- amorphous indium-gallium oxide (1:2 In:Ga), O atom (bonded to 2 In and 1 Ga; 2.94 Å from the defect) at an O vacancy holding one H (charge -1; as H on metal; the missing O was bonded to 2 In and 1 Ga; nearest metals Ga at 1.6 Å, In at 2.4 Å, In at 2.5 Å, Ga at 3.2 Å and Ga at 3.4 Å): LAK on r2SCAN geometries (remark: such values missed their lab check; a learned potential made the glass; metals trap two of the electrons, and in HSE06 such forms are almost never as stable as charge +1; includes a lasting rearrangement of the glass) ¹⁷O quadrupole coupling constant (C_Q) 4.65 MHz
- α-cristobalite SiO2(101) with 4.9 single silanols per nm², band of the Si-O stretch of O bonded to Si and Zr (one mode per cell) at the reacting site after the step Zr-O-H* + Hf(NMe2)4 → Zr-O-Hf(NMe2)3* + HNMe2 (earlier: ZrCl4 binds at O-H and loses Cl as HCl, then H2O replaces the grafted group's Cl with OH, releasing HCl (three times)), 1.6 nm² cell: r2SCAN+rVV10 (remark: not checked against measurements; the product may have lower forms) IIR per cell (E ⊥ surface) 320 km/mol
- Si(111), with one OH on each top Si atom, ordered monolayer of the silanetriol C4H12O3Si (O-H* + R-Si(OH)3 → O-Si(OH)2R* + H2O, R = butyl), areal density 3.13 nm⁻², 2-molecule supercell: rev-vdW-DF2 (remark: the silanes aren't cross-linked) n(gauche) for the tail bonds 0 per cell, average number of bonds to the surface 1 per molecule, mean molecule–substrate silicon–oxygen bond distance 1.67 Å
- Al on the Ni site at the (111) twin boundary in MnP-type NiSi, segregant areal density 0.88 nm^-2: PBEsol + Landauer transport (remark: the same calculation in r2SCAN missed its lab check on pure metals' clean boundaries; may not be converged) solute-induced increase in specific grain boundary resistance -0.040 fΩ m², AR 1.43 fΩ m², mean electron reflection probability 47.1 %, ballistic Landauer conductance per unit area 0.3290 ×10¹⁵ S/m²
- indium monophosphide (InP), defect pair of an O dopant on a P site and a vacancy on the In sublattice (OP–VIn), net charge -1, electron spin 1/2, roughly Cs local symmetry: PBEsol on HSE06 geometries total spin-up minus spin-down population of the In atoms 0.06 electrons, total spin-up minus spin-down population of the O atoms 0.00 electrons, total spin-up minus spin-down population of the P atoms 0.93 electrons
- amorphous gallium-zinc oxide (5:1 Ga:Zn), Ga atom (bonded to 4 O; 3.97 Å from the defect) at an O vacancy holding one H (charge +1; as H on metal; the missing O was bonded to 3 Ga and 1 Zn; nearest metals Ga at 1.7 Å, Ga at 2.1 Å, Ga at 2.3 Å, Zn at 2.8 Å and Ga at 3.5 Å): r2SCAN (remark: such values missed their lab check; a learned potential made the glass) ⁷¹Ga C_Q 21.3 MHz, η (EFG) 0.54
- In-substituted polar orthorhombic HfO2 with In on 6.25% of cation sites and 1.56% of the O sites vacant to compensate it, in-plane lattice fixed to the polar phase's (001) plane at 0% biaxial strain, most stable orientation of this phase, one Hf30In2O63 special quasirandom structure: r2SCAN+rVV10 cell volume normalized per cation site 33.29 Å^3, (σxx + σyy)/2 with z along the plane normal, tensile positive 0.0 GPa
- ruthenium monosilicide (RuSi) in Pm-3m, vacancy-mediated migration of Ni, substitutional on the Ru site, paired with V_Ru: r2SCAN (remark: this method missed its lab check; an upper bound) Ea for diffusion at constant cv 3.41 eV
- zinc monoxide (ZnO), defect pair of a Cu dopant on a Zn site and an interstitial Li atom (Cu(Zn)–Li(i)), charge 0, Cs symmetry, local vibrational mode: the 5th highest of 7, mainly a stretch of O-Li, in a phonon gap: r2SCAN mode kinetic energy fraction on O at 2.13 Å from the defect's Li 0.25, fractional contribution of the defect's lithium atom to the kinetic energy of the mode 0.14, mode kinetic energy fraction on O at 1.96 Å from the defect's Li 0.12, fractional contribution to the mode kinetic energy from an O atom in the neighbourhood of the defect 0.08, fractional contribution to the mode's kinetic energy from the larger contributor of 2 oxygen atoms 1.85 Å from the defect's lithium 0.06, mode kinetic energy fraction on O at 1.85 Å from the defect Li atom (lower value of 2 such neighbors) 0.05
- reaction Ru(dmpd)2* → Ru(CH3C(CH)CHC(CH2)CH3)(dmpd)* + H* on Ru(10-15) precovered with 1.2 dmpd per nm², 1.69 nm² cell, dmpd: 2,4-dimethylpentadienyl: harmonic transition-state theory on RPBE//rev-vdW-DF2 (remark: an adsorbed state may be short-lived; may be too fast, as any rise to the separated fragments isn't counted; the reactant is unbound in this method, so this means little) 200 °C forward rate constant, log10(k/s⁻¹) 10.9, 300 °C forward rate constant, log10(k/s⁻¹) 11.3, 400 °C forward rate constant, log10(k/s⁻¹) 11.6
- gaseous GaH2(NH3), name: amminedihydridogallium: G0W0@ωB97X-D3(BJ)//ωB97X-D3(BJ) (remark: not checked against measurements) ionisation energy of occupied level 7, counted from the highest, degenerate levels grouped 15.3 eV, ionisation energy of occupied level 8, counted from the highest, degenerate levels grouped 18.4 eV, ionisation energy of occupied level 9, counted from the highest, degenerate levels grouped 25.0 eV, ionisation energy of occupied level 10, counted from the highest, degenerate levels grouped 29.5 eV
- slab model of the orthorhombic Pca21 Hf0.5Zr0.5O2 (001) surface (free-standing, 6 cation layers), polar c axis, alternate Hf and Zr layers, 1 × 2 in-plane cell, OH⁻/H⁺ passivation (2 of each, OH⁻ on the positive face, H⁺ on the negative face), 2 Sc-for-Hf substitution and 1 O vacancy per 53 Å² cell, dopants in the outermost cation plane at the negative face: r2SCAN+rVV10 (remark: not checked against measurements) average bond-vector distortion on doping, cation layer 1 counted from the P⁺ face 0.01 Å, average bond-vector distortion on doping, cation layer 2 counted from the P⁺ face 0.01 Å, average bond-vector distortion on doping, cation layer 3 counted from the P⁺ face 0.02 Å, average bond-vector distortion on doping, cation layer 4 counted from the P⁺ face 0.06 Å, average bond-vector distortion on doping, cation layer 5 counted from the P⁺ face 0.19 Å, average bond-vector distortion on doping, cation layer 6 counted from the P⁺ face 0.40 Å